Computed values

Calculations on an Al_Ge center in rhombohedral germanium telluride with r²SCAN+rVV10 yield a number of unpaired electrons in the +1 charge state of 0.0, a number of unpaired electrons in the 0 charge state of 1, a number of unpaired electrons in the -1 charge state of 0.0 and an Al local moment for q = 0 (PAW sphere) of 0.12 μ_B.

Calculations on the reaction RuO4* → RuO3* + O* on Ru(0001) precovered with 7.9 CO per nm² (1.02 nm² cell) with optB88-vdW//rev-vdW-DF2 (remark: the same calculation in rev-vdW-DF2 missed its lab check on clean surfaces' barriers; the top lies below the separated reactants or products) yield a reverse activation barrier from the separately adsorbed products of 0.90 eV and a transition-state energy relative to the gas-phase reactant of -3.42 eV.

With r²SCAN on HSE06 geometries, we obtain for B on Si's site next to a vacancy of Si in diamond cubic Si (space group Fd-3m) (charge -1, spin 1, about C3v symmetry, nucleus: Si with 4 Si at 2.36 to 2.37 Å, 3.97 Å from the atom with the most spin, mean of 3 alike) (remark: the isotropic part lacks core polarization) a Fermi-contact hyperfine coupling a for silicon-29 of -11.7 MHz and an anisotropic HF interaction constant b for ²⁹Si (defined by A∥ = a + 2b) of -1.66 MHz.

With r²SCAN + Landauer transport, we obtain for the Σ15 (5-12)[11-2] symmetric tilt grain boundary in CsCl-type RuAl (remark: this method missed its lab check on pure metals' clean boundaries) an area-normalized resistance of 0.944 fΩ m², a ⟨R⟩, average electron reflection probability of 55.6 % and a G/A (Landauer) of 0.5897 ×10¹⁵ S/m².

Calculations on gaseous In(O)H (name: hydridooxoindium) with ωB97X-D3(BJ) yield a harmonic frequency 1 of 4 (lowest to highest) of 491 cm⁻¹, a harmonic frequency 2 of 4 (lowest to highest) of 496 cm⁻¹, a harmonic frequency 3 of 4 (lowest to highest) of 853 cm⁻¹ and a harmonic frequency 4 of 4 (lowest to highest) of 2003 cm⁻¹.

With r2SCAN meta-GGA, we obtain for an Y_Zr center in monoclinic zirconium dioxide (in its lowest form at each charge) (remark: not checked against measurements) a P_min (q = -1, E_F at VBM), lowest principal value of the elastic dipole tensor P_ij (P > 0 for expansion) of 5.3 eV, a median eigenvalue of P_ij for q = -1 and E_F = E_v (positive = lattice expansion) of 8.0 eV and a maximum eigenvalue of the elastic dipole tensor P_ij for q = -1 and E_F = E_VBM (positive = expansive) of 11.8 eV.

Calculations on an O atom (bonded to 1 In and 3 Zn; 3.02 Å from the defect) at an O vacancy holding one H (charge -1; as H on metal; the missing O was bonded to 3 In and 1 Zn; nearest metals In at 1.7 Å, Zn at 2.0 Å, Zn at 2.2 Å, Zn at 2.7 Å and Zn at 3.0 Å) in amorphous In-Zn oxide (In:Zn = 1:3) with r2SCAN meta-GGA (remark: such values missed their lab check; a learned potential made the glass; it may ionize in a larger cell; metals trap two of the electrons, and in HSE06 such forms are almost never as stable as charge +1) yield a nuclear quadrupole coupling constant C_Q of ¹⁷O of -2.36 MHz and an EFG tensor asymmetry of 0.34.

With B2GP-PLYP-D3(BJ)//ωB97X-D3(BJ), we obtain for gaseous Se(NH2)⁺ (singlet, cation of: amidoselenium) a singlet–triplet electronic energy gap (E_T − E_S) of 0.15 eV.